DFT results

| formula | space group | case | method | result |
|---|---|---|---|---|
| (015)-oriented B<sub>4</sub>Cr<sub>2</sub>V surface | Immm, orthorhombic | - | r²SCAN | surface energy per unit area 2.85 J m⁻² |
| Pd5B | P21/c | (-221) surface | RPBE | RPBE molecular adsorption energy of O<sub>2</sub> -0.33 eV |
| BiTe<sub>3</sub>Y<sub>4</sub> | I4/mmm, tetragonal | - | GGA-PBEsol | D<sub>calc</sub> 6.87 g/cm³; decomposition energy (negative if stable) 19 meV atom⁻¹; N(E<sub>F</sub>) 0.52 per eV per atom |
| Ag<sub>3</sub>RbSb<sub>2</sub> | C2/m, monoclinic | - | r²SCAN | modulus of elasticity in shear 13 GPa; elastic modulus 35 GPa |